1. D019 WCo$_3$ (P6$_3$/mmc): DFT (r2SCAN) imaginary part of the interband dielectric function at 3 eV 32, imaginary part of the interband dielectric function at 5 eV 10
2. ZrTi2TaN4 (P2/m): DFT (r2SCAN) imaginary part of the interband dielectric function at 3 eV 2.2, imaginary part of the interband dielectric function at 5 eV 4.8
3. Zr$_4$PS$_5$ (C2/m): DFT (r2SCAN) imaginary part of the interband dielectric function at 0.5 eV 7.4, imaginary part of the interband dielectric function at 0.75 eV 4.9, imaginary part of the interband dielectric function at 1 eV 11, imaginary part of the interband dielectric function at 1.25 eV 8.6, imaginary part of the interband dielectric function at 1.5 eV 11, imaginary part of the interband dielectric function at 2 eV 9.1
4. SrNiSn$_4$ (Cmcm): DFT (r2SCAN) imaginary part of the interband dielectric function at 3 eV 12, imaginary part of the interband dielectric function at 5 eV 6.0